DFT results

OH-terminated m-HfO₂(1̄11) (terminal OH: 2.3 nm⁻², bridging OH: 2.3 nm⁻²), surface Hf atom (bonded to 6 O, and to S of the adsorbate; 2.0 Å below the adsorbate-free surface's top heavy atom; one of 2 alike) beside the adsorbed product of the step OH* + EtSH → SEt* + H2O, coverage 0.76 per nm² by PBEsol ΔSCF on r²SCAN+rVV10 geometries (remark: its lab check passed, but had no case like this; its calibration, in a metal, may not carry over; the product may have lower forms; less sure for a transition metal in a compound) → Hf 4f7/2 core-level binding energy (CLBE, from the surface's pre-adsorption vacuum level, aligned to one measured peak) 20.94 eV